Formula  Space group  Case  Theory  Remark  Result
AlCl3···Si2Cl6 precursor complex on the gas-phase silylation pathway to Al(SiCl3)Cl2 + SiCl4  -  singlet spin state  PW6B95-D3(BJ)//ωB97X-D3(BJ)  not checked against measurements  enthalpy at 298 K relative to the separated reactants -38.5 kJ/mol
Si₂Ge-back-bonded Ge dangling bond near the interface of SiO2 with strain-free Si0.25Ge0.75(001)  -  0.9 Å into the Si0.25Ge0.75 from interface 1, total charge 0, reaction: among the atoms of Ge• + HCl, a step that breaks Cl-H and forms Ge-H and Si-Cl  RPBE  one path at one site in one model; only one step of a longer route, starting from an intermediate; not checked against measurements  energy of the initial state relative to the neutral dangling bond alone and HCl in the gas 0.86 eV
amorphous phase of HfAl2O5  -  one triplet O2 molecule, at one cell's bottleneck, in a ring of 3 Al, 2 Hf and 5 O atoms, centred 1.55 Å from the nearest atom of the undisturbed glass, closest contact O to Al 2.09 Å  r²SCAN+rVV10  not checked against measurements; a learned potential made the glass; bonds of the glass change; the search can miss sites where the gas takes an electron or reacts; for the intact gas, which may also react with the glass; the gas is partly an ion, which semilocal DFT favours; the barrier is only a lower bound for its path; a lower path may be missing  barrier to permeation (highest point of the easiest path through the glass, relative to the free gas) 3.46 eV; barrier to diffusion (highest point of the easiest path through the glass, relative to the lowest site) 2.84 eV; zero-point correction to the barrier to permeation 0.06 eV
bare Mo(110)  -  loss peak (mostly the wag of CH2 bonded to C and three Mo) in the infrared difference spectrum (after less before, reacting groups only, field normal to the surface, 20 cm-1 line width) of the step Et* → CH2=CH2* + H* (earlier: Et is adsorbed alone), 1.1 nm² cell  r²SCAN+rVV10  such values missed their lab check in r2SCAN+rVV10; the product may have lower forms  harmonic wavenumber 1195 cm-1
wurtzite GaN  P63mc  Si on Ga's site next to Zn on Ga's site, in its lowest form at each charge  DD-r²SCAN  not checked against measurements  relaxation volume (charge 0) -3.7 Å³; slope of the formation energy with tensile biaxial strain in the (001) plane (charge 0) 70 meV/%; slope of the formation energy with tensile strain under uniaxial stress along [100] (charge 0, minimum over orientations) 15 meV/%; slope of the formation energy with tensile strain under uniaxial stress along [100] (charge 0, maximum over orientations) 28 meV/%
4H-SiC  P63mc  vacancy of Si next to interstitial H, on the hexagonal site of Si, net spin 1 μB at charge 0 and 2 μB at charge -1  DD-r²SCAN  may be a broken-symmetry spin state; the spin is unsure; such values missed their lab check  vertical emission energy if radiative (electron capture at charge 0) 1.55 eV; vertical photoionization energy (electron release from charge -1) 2.10 eV; vertical emission energy if radiative (hole capture at charge -1) 1.40 eV; vertical photoionization energy (hole release from charge 0) 1.96 eV
F dopant at the O site of amorphous In-Zn-O with cation ratio In:Zn = 1:2  -  at an O site originally bonded to Zn at 1.95 Å, In at 2.15 Å, In at 2.23 Å, Zn at 2.46 Å, In at 2.48 Å, Fermi level at the conduction band minimum, against ½F2 and ½O2  HSE06 (relaxed in HSE06)  a learned potential made the glass; not checked against measurements; one site in one model  formation energy (charge +1) -1.84 eV
Si2H6* → SiH3SiH2* + H* on tetragonal MoSi2(112), Si-terminated, 1.8 C6H6 nm⁻² precoverage  -  slab area 1.65 × 10⁻¹⁴ cm² per cell  harmonic transition-state theory on r²SCAN+rVV10//rev-vdW-DF2  the same calculation in rev-vdW-DF2 missed its lab check on clean surfaces' barriers; an adsorbed state may be short-lived; DFT didn't follow the whole path  log10 of the backward rate constant in s⁻¹ (300 °C, per site at unit coverages) 2.6
ScF3(100) at its fivefold site  -  ligand transfer F* + HBr → Br* + HF, which hands Br to a top Sc atom (originally bonded to 5 F), 1.62 nm² cell  HSE06-D3(BJ)//r²SCAN+rVV10  r2SCAN+rVV10 missed its lab check on barriers; a higher saddle may lie on the way; a lower path may exist; the saddle covers only a later part of the step; the saddle covers only part of the step; the saddle may be that of another motion  reverse barrier (from the adsorbed products) 0.12 eV
cubic yttrium oxide  -  F-H pair (F(O)–H(i)), charge -1, spin 1/2, about C1 symmetry, nucleus: F with 4 Y at 2.35 to 2.46 Å and 1 H at 2.48 Å, part of the defect, 2.35 Å from the atom with the most spin  PBEsol on HSE06 geometries  in a test radical the isotropic part was over 25% off the all-electron value  isotropic ¹⁹F hyperfine coupling a 17.6 MHz; axial ¹⁹F hyperfine coupling b (A∥ = a + 2b) 1.94 MHz
ordered Hf0.5Zr0.5O2  Cmmm, #65  Mn dopant on a Zr site  HSE06 hybrid DFT  a charge may not be stable; the carriers may be the host's own; this method missed its lab check  highest stable charge 3 e
In-Ga-Zn oxide (amorphous, 3:2:1 metal atomic ratio)  -  O atom (neighbours In at 2.09 Å (which has 6 O), In at 2.12 Å (6 O), In at 2.32 Å (6 O), In at 2.33 Å (5 O)), melt-quench model no. 8, without defects, 1 eV smearing, energy calibration from the experimental ZnO peak position  LAK with a full core hole on r²SCAN geometries  such values missed their lab check; a learned potential made the glass  onset of the O K-edge absorption (where the cross-section reaches 0.25 Mb) 531.39 eV; centroid of the O K-edge absorption (over 528 to 548 eV) 538.12 eV; peak energy of the O K-edge absorption (1st of 3 peaks) 533.3 eV; peak energy of the O K-edge absorption (2nd of 3 peaks) 538.7 eV; peak energy of the O K-edge absorption (3rd of 3 peaks) 543.9 eV
amorphous In-Zn oxide (In:Zn = 2:1)  -  H on metal at two interstitial H from a split H2 (charge 0)  HSE06 on r²SCAN geometries  such values missed their lab check, which had only other elements; a learned potential made the glass  size of the quadrupole coupling C_Q of ²H (mean over 4 sites) 0.043 MHz; size of the quadrupole coupling C_Q of ²H (lowest of 4 sites) 0.033 MHz; size of the quadrupole coupling C_Q of ²H (highest of 4 sites) 0.060 MHz; scatter (1σ) of the size of the quadrupole coupling C_Q of ²H (over 4 sites) 0.013 MHz
amorphous ternary oxide containing indium and gallium in a mole ratio of 3 to 1  -  O atom (bonded to 4 In at 2.05 to 2.51 Å), pristine structure from quench run 7  r²SCAN with semicore states  such values missed their lab check; a learned potential made the glass  quadrupole coupling C_Q of ¹⁷O -1.65 MHz
SiO2 on the polar faces of 4H-SiC (model 3)  -  Si atom (bonded to 4 C at 1.87 to 1.90 Å; 5.8 Å from the defect's centre; 6.4 Å into the 4H-SiC from the interface at the C face (000-1) of 4H-SiC) at interstitial H (charge +1; 4.5 Å into the 4H-SiC from the interface at the Si face (0001) of 4H-SiC) in a stack  r²SCAN ΔSCF on HSE06 geometries  atoms' shifts narrowly missed their lab check; one small model of the interface; the frozen core made Si's shifts 12% too large in test molecules  core-level Si 2p binding-energy shift (relative to the mean line inside the 4H-SiC without the defect) 0.25 eV
In2O3 (amorphous)  -  In atom (bonded to 5 O; to 6 O without the defect; 2.34 Å from the defect) at interstitial H (charge -1; as a hydroxyl; nearest metals In at 2.3 Å, In at 2.6 Å, In at 2.7 Å, In at 2.9 Å and In at 3.0 Å)  r2SCAN meta-GGA  not checked against measurements; a learned potential made the glass; metals trap two of the electrons, and in HSE06 such forms are almost never as stable as charge +1; includes a lasting rearrangement of the glass; without the cell's charged background, about 0.2 eV higher per unit of positive charge; with the core hole its sign may differ  initial-state In 1s binding-energy shift (relative to its element's mean in the defect-free film) 0.12 eV; initial-state In 1s binding-energy shift (relative to the same atom without the defect) 0.09 eV